Computed values

| Compound | Symmetry | Method | Estimated energy separation from the Ce³⁺ 5d state to the conduction band minimum [eV] |
|---|---|---|---|
| AlClH$_4$Sr | P-1 | PBEsol ΔSCF estimate | 2.06 |
| F$_6$LuY | P-6 | PBEsol, at the ground state's structure | 1.00 |